Calculated properties

formula, symmetry, method, result
ordered Sc₀.₂Ga₀.₈N, "I4̄m2, #119", r²SCAN, density 5.436 g/cm^3; average nearest-neighbor distance 1.974 angstrom; length of lattice vector a 3.239 angstrom; lattice parameter c 22.93 angstrom; average distance from the Ga site to its 4 nearest neighbors 1.964 angstrom
LiHg₂TlSe₂O₂, "C2, #5", r²SCAN, "density 8.020 g/cm^3; average nearest-neighbor distance 2.209 angstrom; length of lattice vector a 12.03 angstrom; cell parameter along the b axis 5.599 angstrom; lattice parameter c 5.423 angstrom; ∠(a, c) of the conventional cell 114.5 °"
Fe₂AlSi, "Fm3̄m, #225", r²SCAN, density 6.483 g/cm^3; average nearest-neighbor distance 2.403 angstrom; mean Fe–neighbor distance (8 nearest neighbors) 2.403 angstrom
Sn₃C, "P6₃mc, #186", r²SCAN, density 6.369 g/cm^3; average nearest-neighbor distance 2.357 angstrom; length of lattice vector a 3.449 angstrom; lattice parameter c 18.64 angstrom; average first-shell bond length around the Sn site 2.741 angstrom
Zr₃SnO, "Pm3̄m, #221", r²SCAN, density 7.470 g/cm^3; average nearest-neighbor distance 2.433 angstrom; length of lattice vector a 4.494 angstrom; average distance from the Sn site to its 12 nearest neighbors 3.178 angstrom
CaRuCoAs₂, "I4̄m2, #119", r²SCAN, density 6.570 g/cm^3; average nearest-neighbor distance 2.528 angstrom; length of lattice vector a 3.948 angstrom; lattice parameter c 11.35 angstrom; average distance from the Ca site to its 16 nearest neighbors 3.322 angstrom
ordered In₀.₂₅Ga₀.₇₅Sb, "P4̄3m, #215", r²SCAN, density 5.540 g/cm^3; average nearest-neighbor distance 2.689 angstrom; length of lattice vector a 6.241 angstrom; average distance from the Sb site to its 4 nearest neighbors 2.703 angstrom
Ag2Ga2TeS3, C2, HSE, "density 5.045 g/cm^3; average nearest-neighbor distance 2.404 angstrom; length of lattice vector a 12.18 angstrom; cell parameter along the b axis 5.835 angstrom; lattice parameter c 6.048 angstrom; ∠(a, c) of the conventional cell 117.6 °"